DFT results

crystal	system	theory	remark	result
a Ga dangling bond (backed by three N) with added NH2 near the interface of SiO2 on the polar faces of Al0.25Ga0.75N	0.6 Å into the Al0.25Ga0.75N from interface 1, the metal face, (0001), of Al0.25Ga0.75N against SiO2	DFT (r2SCAN)	one site in one model; a lower structure may be missing; the passivant also bonds to other atoms; its depth differs with its charge; the same calculation in HSE06 missed its lab check	(+2/0) charge transition level above the VBM of Al0.25Ga0.75N 0.05 eV
N dangling-bond site backed by two Si with F added, close to the Si3N4/polar-Al0.25Ga0.75N interfaces	4.6 Å inside the a-Si3N4 layer, measured from interface 2 with the N-face (000-1) of Al0.25Ga0.75N	TASK	one site in one model; a metastable level in HSE06; the glass itself may hold the carrier; a lower structure may be missing; a nearby site is lower; a lower state of another sort isn't counted; the defect moves or rebonds away from this site; the carrier is trapped on other atoms nearby; the same calculation in HSE06 missed its lab check	(+1/0) charge transition level above the VBM of Al0.25Ga0.75N 0.84 eV